{"compound": "Ba₂CuMgMn₂F₁₄", "space_group": "P-1", "method": "r2SCAN+U", "m*_h,a [m₀]": 7.0}